Simulation summary

Calculations on LuInAl2O6 (R3) with PBE+D3(BJ) (remark: doubtful: it includes the strain energy of another functional's geometry) yield a mixing enthalpy with respect to R3c InAlO3 and R3c LuAlO3 of 11.67 meV per atom.